First-principles data

Crystal & Case & Functional & Remark & Result \\
\hline
Ru(0001) (clean surface) & tricarbonyl(trimethylenemethane)ruthenium adsorbed on a full inhibitor layer of 1,2-ethanedithiol (bound by ethanedithiol → C2H5S2* + ½ H2; 3.2 per nm²), 1.57 nm² supercell, gas pressure 10 Pa & transition-state theory on r²SCAN+rVV10 & not checked against measurements; with estimated vibrations & log₁₀ of the equilibrium fractional surface coverage of the undissociated molecule at 250 °C, reactions excluded -9.9 \\
a-HfO$_2$ (6.7 OH/nm²) & reaction [C4H10O3Si]H* + Hf(NMe2)4 → [C4H10O3Si]Hf(NMe2)3* + HNMe2 (Hf(NMe2)4 = tetrakis(dimethylamido)hafnium) at a full inhibitor layer of butyltrihydroxysilane (bound by Si(nBu)(OH)3 + OH* → SiC4H11O3* + H2O; 4.2 per nm²), 1.19 nm² supercell, gas pressure 10 Pa & transition-state theory on HSE06-D3(BJ)//r²SCAN+rVV10 & not checked against measurements; one patch of a glass that a learned potential made; the reference layer relaxed to a lower form; with estimated vibrations & common logarithm of the net per-site reaction rate in s⁻¹ at 150 °C, competition from other reactions ignored -2.5; common logarithm of the net per-site reaction rate in s⁻¹ at 250 °C, competition from other reactions ignored -3.2; common logarithm of the net per-site reaction rate in s⁻¹ at 350 °C, competition from other reactions ignored -3.6 \\
W(110) (clean surface) & MoCl5 adsorbed on a full inhibitor layer of imidazole (bound by imidazole → C3H3N2* + ½ H2; 6.1 per nm²), 1.48 nm² surface unit cell & transition-state theory on rev-vdW-DF2//r²SCAN+rVV10 & not checked against measurements; each molecule is taken to wait as the bound ion; the adsorbed precursor is ionized, so this holds only at about one per cell; with estimated vibrations & Arrhenius desorption activation energy of the intact molecule at 400 °C 2.69 eV; log10 of the rate constant for non-dissociative desorption in s⁻¹ at 250 °C -9.1; log10 of the rate constant for non-dissociative desorption in s⁻¹ at 400 °C -3.3; log10 of the rate constant for non-dissociative desorption in s⁻¹ at 550 °C 0.4 \\
Mo(110) (clean surface) & reaction MoO2Cl2 → MoO2Cl2* (between the inhibitors) at a full inhibitor layer of butanethiol (bound by BuSH → C4H9S* + ½ H2; 5.9 per nm²), less one molecule per cell,, 1.54 nm² surface unit cell & optB88-vdW//r²SCAN+rVV10 & not checked against measurements & ΔE$_r$ for forming the adsorbed products from the non-interacting reactants -3.17 eV \\
a-SiO$_2$ (4.1 OH/nm²) & reaction O-H* + HfCp(NMe2)3 → O-Hf(C5H5)(NMe2)2* + HNMe2 (HfCp(NMe2)3 = (cyclopentadienyl)tris(dimethylamido)hafnium) at a full inhibitor layer of CF3COOH (bound by CF3COOH + OH* → C2O2F3* + H2O; 3.4 per nm²), less one molecule per cell,, 1.45 nm² surface unit cell & r²SCAN+rVV10 & one patch of a glass that a learned potential made; the slab has a lower form & d(H–N) of the reacting pair at the TS 1.33 Å; d(Hf–O) of the reacting pair at the TS 3.72 Å; d(O–H) of the reacting pair at the TS 1.18 Å; d(Hf–N) of the reacting pair at the TS 2.19 Å \\
native oxide of Co metal (wurtzite CoO(0001) model, 5.7 bridging OH groups per nm²) & reaction RuCpEt(CO)2 → Ru(C5H5)Et(CO)* + CO (RuCpEt(CO)2 = dicarbonyl(cyclopentadienyl)(ethyl)ruthenium), 1.40 nm² surface unit cell & HSE06-D3(BJ)//r²SCAN+rVV10 & not checked against measurements & ΔE$_r$ for forming the adsorbed products from the non-interacting reactants 0.81 eV \\
Cu(111) (clean surface) & reaction MoO2(acac)2 → MoO2(acac)* + acac* (MoO2(acac)2 = bis(acetylacetonato)dioxomolybdenum), 1.48 nm² surface unit cell & r²SCAN+rVV10 & crowded by its periodic images; the saddle may be that of another motion & Bader atomic charge of the Cu atom taking part in the reaction, at the transition state 0.21 e; Bader atomic charge of the Mo atom taking part in the reaction, at the transition state 2.30 e \\
non-crystalline Si$_3$N$_4$ with 4.3 surface NH$_2$ and 4.3 surface NH per square nanometer & reaction N-H* + Si(NCO)4 → N-Si(NCO)3* + HNCO, 1.16 nm² surface unit cell & r²SCAN+rVV10 & its edge-sharing tetrahedra may be unusually reactive; one patch of a glass that a learned potential made; the slab has a lower form & newly formed Si-N bond length in the product 1.66 Å \\
bare TiN(100) slab & reaction [C6H6N]* + Si2Cl6 → Cl* + [C6H6N]Si(SiCl3)Cl2 at a full inhibitor layer of aniline (bound by aniline → C6H6N* + ½ H2; 4.5 per nm²), 1.78 nm² supercell, gas pressure 10 Pa & transition-state theory on optB88-vdW//r²SCAN+rVV10 & not checked against measurements; a higher saddle may lie on the way; with estimated vibrations & log10 of the reactive sticking coefficient at 400 °C -21.7 \\
Pt(111) (clean surface) & reaction C5H14NSi* → CH2* + C4H12NSi* at a full inhibitor layer of (dimethylamino)trimethylsilane (bound by SiMe3(NMe2) → SiC5H14N* + ½ H2; 1.8 per nm²), 1.67 nm² surface unit cell & transition-state theory on rev-vdW-DF2//r²SCAN+rVV10 & r2SCAN+rVV10 missed its lab check on layers' densities and losses; the products may lie far above their lowest places; with estimated vibrations & common logarithm of the rate coefficient for the reverse process (per second) at 250 °C 6.5 \\
Si$_{0.5}$Ge$_{0.5}$(100) with OH on the Si end and H on the Ge end of each dimer, placed on alternate sides of the row & reaction Ge-H* + MoOCl4 → Ge-Cl* + MoHOCl3, 1.22 nm² surface unit cell & rev-vdW-DF2//r²SCAN+rVV10 & not checked against measurements; one random arrangement of the alloy & ΔE$_r$ for forming the adsorbed products from the non-interacting reactants -0.87 eV; E(separated products) − E(separated reactants) -0.26 eV; energy of desorption of the volatile product 0.61 eV \\
H-terminated Si(110) (one H per top-layer Si atom) & reaction Si-H* + MoCl5 → Si-Cl* + MoHCl4, 1.25 nm² surface unit cell & rev-vdW-DF2//r²SCAN+rVV10 & not checked against measurements & ΔE$_r$ for forming the adsorbed products from the non-interacting reactants -0.57 eV; E(separated products) − E(separated reactants) -0.13 eV; energy of desorption of the volatile product 0.45 eV \\
hydroxylated w-ZnO(0001) with 5.6 bridging OH nm⁻² & reaction O-[C3H9Si]* + Ru(EtCp)2 → O-Ru(EtCp)* + [C3H9Si]EtCp (Ru(EtCp)2 = bis(ethylcyclopentadienyl)ruthenium) at a full inhibitor layer of (dimethylamino)trimethylsilane (bound by SiMe3(NMe2) + H* → SiC3H9* + C2H7N; 2.8 per nm²), 1.44 nm² supercell, gas pressure 10 Pa & transition-state theory on HSE06-D3(BJ)//r²SCAN+rVV10 & not checked against measurements; from a constrained structure, not a true saddle; the final products' energy is unknown; the polar slab has an unscreened field; with estimated vibrations & common logarithm of the net per-site reaction rate in s⁻¹ at 150 °C, competition from other reactions ignored -70.7; common logarithm of the net per-site reaction rate in s⁻¹ at 250 °C, competition from other reactions ignored -57.4; common logarithm of the net per-site reaction rate in s⁻¹ at 350 °C, competition from other reactions ignored -48.3 \\